Computed values

| Formula | Case | Functional | Normal kinetic energy of the Se atom at 244.56 fs [eV] |
|---|---|---|---|
| monolayer of WSe2 | recoil ejection of Se from the surface, kick 25° from the outward normal at a random open azimuth to the Se atom, which has 3 Se-W bonds to the surface and is outermost, 1.51 nm² cell at 0 K, one trajectory after a recoil of 6.472 eV | r²SCAN molecular dynamics | 0.35 |